First-principles data

compound & space group & system & functional & lattice parameter a [Å] & ρ$_{calc}$ [g/cc] & avg. NN distance r$_{NN}$ [Å] \\
\hline
PtTl4 & Im-3m & at 2 GPa & PBEsol & 6.462 & 12.46 & 2.798 \\